DFT results

crystal, symmetry, method, result
Rb2YScSeS3, Pm, SevenNet-0 (machine-learned potential), "G_Hill 22.93 GPa; E_Hill 58.29 GPa; highest Gamma-point phonon wavenumber of the calculated cell 263.5 1/cm; E_mix (ref. Rb2YScSe4 and Rb2YScS4, both P2/m) 1.243 meV/atom; Voigt-Reuss-Hill Poisson ratio ν_VRH 0.271; longitudinal wave velocity of the polycrystalline aggregate 4.468 km s⁻¹"
Al3PAs2, P3m1, GFN1-xTB (tight binding), G_Hill 31.04 GPa; E_Hill 80.88 GPa; elastic constant C11 117.8 GPa; elastic constant C12 47.85 GPa; elastic constant C13 39.34 GPa; elastic constant C33 126.0 GPa
half-Heusler NbFeBi, F-43m, PET-OMat-S+D3(BJ) (machine-learned potential), G_Hill 69.77 GPa; E_Hill 181.7 GPa; elastic constant C11 303.6 GPa; elastic constant C12 78.01 GPa; elastic constant C44 50.07 GPa; Voigt-Reuss-Hill Poisson ratio ν_VRH 0.302
Sr2ScSbO6, R-3, SevenNet-0+D3(BJ) (machine-learned potential), G_Hill 26.61 GPa; E_Hill 75.32 GPa; elastic constant C11 229.2 GPa; elastic constant C12 141.9 GPa; elastic constant C13 89.21 GPa; elastic constant C33 237.7 GPa